DFT results

formula & functional & remark & result \\
\hline
HfRu contact on GaN(0001) & r2SCAN with HSE06 band edges & this method failed its lab check & Schottky barrier Φn 0.69 eV; Schottky barrier Φp 2.47 eV \\
Zn3Ir on amorphous SiO2 & r2SCAN with HSE06 band edges & a learned potential made the glass; doubtful & Schottky barrier Φp 5.452 eV \\